First-principles data

Q: What does r²SCAN give for intermetallic Sc₃Zr₂Fe₂ (space group No. 12)?
A: The mean spins by Hirshfeld partitioning (Fe) is 1.76 μB.

Task: estimate the r²SCAN result for CeNiBeP₂ (cerium nickel beryllium phosphide) (space group No. 119).
Answer: magnetic moment per atom 0.17 μB per atom